DFT results

r2SCAN ΔSCF on r2SCAN+rVV10 geometries gives a Sn atom (in C3H10NOSn; bonded to O, C and N, and to 2 O of the surface) of the adsorbed product of the step O-SnMe(NMe2)2* + H2O → O-SnMe(NMe2)(OH)* + HNMe2 (earlier: SnMe(NMe2)3 binds at O-H and loses NMe2 as HNMe2) on InGaZnO$_{4}$ (amorphous, 6.9 surface OH per nm²) (adsorbed at an areal density of 0.86/nm²) (remark: not checked against measurements; one small patch, and a learned potential made the glass; the surface is metastable, as it has a lower form; the product may have lower forms) a core-level Sn 3d5/2 binding-energy shift (relative to Sn bonded to 3 N and C in gaseous SnMe(NMe2)3) of 0.16 eV, an initial-state part of the Sn 3d5/2 shift (relative to Sn bonded to 3 N and C in gaseous SnMe(NMe2)3) of 0.99 eV and a final-state (screening) part of the Sn 3d5/2 shift (relative to Sn bonded to 3 N and C in gaseous SnMe(NMe2)3) of -0.83 eV. PBEsol ΔSCF on r2SCAN+rVV10 geometries gives a Sn atom (bonded to 2 N, and to Al of the surface) of intact adsorbed Sn(NMe2)4 on uncovered (111) face of aluminum (adsorbed at an areal density of 0.91/nm²) (remark: not checked against measurements; partly dissociated, with a bond stretched by over 18%; at best metastable, as a reacted form is lower) a core-level Sn 3d5/2 binding-energy shift (relative to Sn bonded to 4 N in gaseous Sn(NMe2)4, after adding the adsorbate-free surface's work function) of -1.99 eV.